First-principles data

diffusion of the Si vacancy along the coincidence interface of Si-terminated CoSi2(111) with Si-terminated 3C-SiC(111), 9:13 lattice match, 13.9° rotation, strains of 1.5% and 1.5% in SiC by r2SCAN meta-GGA (remark: this method missed its lab check; an idealized interface) => migration barrier in the easiest direction minus the bulk's, plus the segregation energy -1.06 eV
otherwise H-terminated GaN(0001) under +3.0% in-plane strain, reaction NH3(g) + CH3* → NH2* + CH4(g) (exchange with a surface group; the molecule's H atom bonds to the surface group's C atom, and the rest of the molecule stays on the surface) at a surface Ga atom, H coverage of 3/4 monolayer, adjacent Ga-H group, surface supercell of 1.11 nm² by r2SCAN+rVV10 => Bader charge on the reacting Ga atom in the transition state 1.63 e, Bader charge on the reacting C atom in the transition state -0.44 e, Bader charge on the reacting N atom in the transition state -1.25 e, Bader charge on the reacting H atom in the transition state 0.34 e